{"formula": "TaVO5", "sg": "P21/m, monoclinic", "case": "-0.5% [100] uniaxial strain", "xc": "PET-OMat-S (machine-learned potential)", "strain energy [meV per atom]": 0.148, "applied uniaxial stress (σ > 0 for tension) [GPa]": -0.766}
{"formula": "magnesite (MgCO3)", "case": "+3.6% strain along the [11-20] axis, no transverse cell relaxation", "xc": "PBE+D3", "strain energy [meV per atom]": 8.321, "applied uniaxial stress (σ > 0 for tension) [GPa]": 7.271}
{"formula": "cubic RbCdF3", "sg": "Pm-3m", "case": "+0.75% shear strain between [001] and [110]", "xc": "PET-OMat-S (machine-learned potential)", "strain energy [meV per atom]": 0.057, "τ [GPa]": 0.129}
{"formula": "SrCaHf2O6", "sg": "I-42m", "case": "-1.2% biaxial strain in the (001) plane", "xc": "LDA", "strain energy [meV per atom]": 3.871, "average of the two in-plane principal stresses (tension taken as positive) [GPa]": -4.188}